Calculations on BaMgPt2Zn (I-4m2) with PBEsol yield a (ρλ)_ab of 20.62 10⁻¹⁶ Ω m², a c-axis resistivity–mean free path product of 18.64 10⁻¹⁶ Ω m², a Poisson's ratio (Voigt–Reuss–Hill average) of 0.345, an aggregate compressional wave velocity VP of 3.489 km s⁻¹, a transverse elastic wave velocity in the polycrystal of 1.696 km s⁻¹ and a Debye temperature (elastic) of 205.3 K.

Calculations on BaZn (P4/mmm, No. 123) (on the lattice of BaMg) with r2SCAN yield a (ρλ)_ab of 16.96 10⁻¹⁶ Ω m² and a c-axis resistivity–mean free path product of 17.12 10⁻¹⁶ Ω m².

Calculations on Zr2MgIn (I4/mmm, No. 139) with r2SCAN yield a (ρλ)_ab of 10.17 10⁻¹⁶ Ω m² and a c-axis resistivity–mean free path product of 24.53 10⁻¹⁶ Ω m².

With r2SCAN, we obtain for YPt2Li (I4/mmm, No. 139) (on the lattice of YPt2Cu) a (ρλ)_ab of 10.68 10⁻¹⁶ Ω m² and a c-axis resistivity–mean free path product of 11.59 10⁻¹⁶ Ω m².